Computed values

At the PET-MAD-S 1.6 (machine-learned potential) level, W2CoIr (space group Pmma) (-1.5% biaxial strain in the (010) plane) shows a strain energy of 12.32 meV/atom and an average of the two in-plane principal stresses (tension taken as positive) of -9.616 GPa.
At the MEAM (force field) level, body-centered cubic Pb (-0.5% strain applied along the [001] axis) shows a strain energy of 0.043 meV/atom and a uniaxial stress σ (positive in tension) of -0.100 GPa.
According to r2SCAN, Cd3MgS2Se2 (space group Cmmm, orthorhombic) (-0.5% strain applied along the [010] axis) has a strain energy of 0.212 meV/atom and a uniaxial stress σ (positive in tension) of -0.532 GPa.
According to r2SCAN, RhSn2 (space group Cmce, orthorhombic) (+1% strain applied along the [100] axis) has a strain energy of 0.866 meV/atom and a uniaxial stress σ (positive in tension) of 1.437 GPa.
According to PET-MAD-S 1.6 (machine-learned potential), zinc-blende ZnO (+2.25% shear, axes [110] and [001]) has a strain energy of 1.351 meV/atom and a τ of 1.574 GPa.
According to PBEsol, a sheet of GeSb2Te4 (+2% uniaxial strain along a shortest lattice vector) has a strain energy of 2.088 meV/atom and a σ_2D (uniaxial, tensile positive) of 1.677 N/m.
At the Stillinger-Weber (force field) level, Hg2Zn2S3Te (space group R3m, rhombohedral) (under biaxial strain of +1% in the (11-20) plane, other dimensions fixed) shows a strain energy of 2.650 meV/atom and an average of the two in-plane principal stresses (tension taken as positive) of 1.714 GPa.
According to PET-OMat-S (machine-learned potential), Ba4Mg4AlGa3 (space group I4mm) (+0.75% uniaxial strain along [110]) has a strain energy of 0.227 meV/atom and a uniaxial stress σ (positive in tension) of 0.308 GPa.
At the PET-MAD-S 1.6+D3(BJ) (machine-learned potential) level, In3PAsSb (space group Pm, monoclinic) (-1.2% strain applied along the [100] axis) shows a strain energy of 0.839 meV/atom and a uniaxial stress σ (positive in tension) of -0.777 GPa.
According to GAM, In3GaAs2Sb2 (space group Pmm2, orthorhombic) (+1.5% (001) biaxial strain) has a strain energy of 2.665 meV/atom and an average of the two in-plane principal stresses (tension taken as positive) of 0.884 GPa.
At the AM05 level, Ga2Te5 (space group I4/m, tetragonal) (+2.25% shear, axes [001] and [100]) shows a strain energy of 0.871 meV/atom and a τ of 0.378 GPa.
At the r2SCAN level, Tl2Cu2ZrSe4 (space group C2/m) (-1% biaxial strain in the (001) plane) shows a strain energy of 1.448 meV/atom and an average of the two in-plane principal stresses (tension taken as positive) of -0.880 GPa.
At the PET-OMat-S (machine-learned potential) level, Ti3Co3Ge2Si (space group P-62m) (-1% uniaxial strain along [11-20]) shows a strain energy of 0.831 meV/atom and a uniaxial stress σ (positive in tension) of -1.993 GPa.
At the HSE06 level, BaSr3Pt4Te4 (space group C2/m, monoclinic) (-1% strain applied along the [010] axis) shows a strain energy of 0.897 meV/atom and a uniaxial stress σ (positive in tension) of -0.792 GPa.
According to SevenNet-l3i5+D3(BJ) (machine-learned potential), Li2TeCl6 (space group P-31m, trigonal) (+4.5% strain along [1-100], no Poisson relaxation) has a strain energy of 6.022 meV/atom and a uniaxial stress σ (positive in tension) of 1.731 GPa.
According to r2SCAN, Hf2NiCu3AlGa (space group P3m1, trigonal) (+1.5% (0001) biaxial strain) (remark: doubtful) has a strain energy of 6.083 meV/atom.
At the EAM (force field) level, Pd6AuCu (space group P4/mmm, tetragonal) (+1.2% strain applied along the [001] axis) shows a strain energy of 0.474 meV/atom and a uniaxial stress σ (positive in tension) of 0.873 GPa.
According to PET-MAD-S 1.6 (machine-learned potential), NbV2Si (space group Ama2) (+1% biaxial strain in the (100) plane, other dimensions held) has a strain energy of 3.287 meV/atom and an average of the two in-plane principal stresses (tension taken as positive) of 3.685 GPa.
According to CHGNet 0.3.0 (machine-learned potential), SrN (space group C2/m, monoclinic) (+2.25% shear, axes [100] and [010]) has a strain energy of 0.148 meV/atom and a τ of 0.049 GPa.
At the PBEsol level, SbInF6 (space group R-3, rhombohedral) (-1.5% (0001) biaxial strain) shows a strain energy of 1.043 meV/atom and an average of the two in-plane principal stresses (tension taken as positive) of -0.112 GPa.
At the AM05 level, HfSiO4 (space group F-43m) (+2.4% uniaxial strain along [110]) shows a strain energy of 2.642 meV/atom and a uniaxial stress σ (positive in tension) of 1.544 GPa.
According to r2SCAN, CdHg3Zn4Se8 (space group P3m1, trigonal) (-1.6% (10-10) biaxial strain) has a strain energy of 3.677 meV/atom and an average of the two in-plane principal stresses (tension taken as positive) of -1.421 GPa.
At the PET-MAD-S 1.6+D3(BJ) (machine-learned potential) level, Bi2Sb2SeTe5 (space group Cm) (+1.5% shear strain between [100] and [010]) shows a strain energy of 0.511 meV/atom and a τ of 0.329 GPa.
According to r2SCAN, MgSn5Se6 (space group C2/m, monoclinic) (+1.8% shear, axes [100] and [010]) has a strain energy of 0.619 meV/atom and a τ of 0.448 GPa.
At the PET-OMAD-S (machine-learned potential) level, Mg4CuGa (space group I422, tetragonal) (+1.6% (110) biaxial strain) shows a strain energy of 2.445 meV/atom and an average of the two in-plane principal stresses (tension taken as positive) of 1.334 GPa.
According to SevenNet-l3i5 (machine-learned potential), Ca2Ag7AuP4 (space group Pm) (+2.4% biaxial strain in the (001) plane) has a strain energy of 6.247 meV/atom and an average of the two in-plane principal stresses (tension taken as positive) of 2.132 GPa.
According to MACE-MPA-0 (machine-learned potential), FeCo2Sn (space group P4/mmm) (-0.8% biaxial strain in the (001) plane) has a strain energy of 0.763 meV/atom and an average of the two in-plane principal stresses (tension taken as positive) of -1.117 GPa.
According to PET-OMat-S+D3(BJ) (machine-learned potential), rhombohedral BiFeO3 (space group R3c) (+6.75% shear strain between [1-100] and [0001]) has a strain energy of 9.026 meV/atom and a τ of 3.183 GPa.
At the SevenNet-l3i5 (machine-learned potential) level, SrTaO3 (space group I4/mcm, tetragonal) (+0.5% strain applied along the [110] axis) shows a strain energy of 0.278 meV/atom and a uniaxial stress σ (positive in tension) of 1.339 GPa.
According to WC, B-Ta2O5 (space group C2/c, monoclinic) (+1.5% strain applied along the [100] axis) has a strain energy of 2.099 meV/atom and a uniaxial stress σ (positive in tension) of 3.745 GPa.
According to PET-MAD-S 1.6 (machine-learned potential), InSb (space group Pmna) (-1.5% uniaxial strain along [001]) has a strain energy of 1.513 meV/atom and a uniaxial stress σ (positive in tension) of -1.137 GPa.
According to r²SCAN+D3(BJ), monoclinic AlNbO4 (space group C2/m, monoclinic) (+1.5% strain applied along the [010] axis) has a strain energy of 2.320 meV/atom and a uniaxial stress σ (positive in tension) of 4.218 GPa.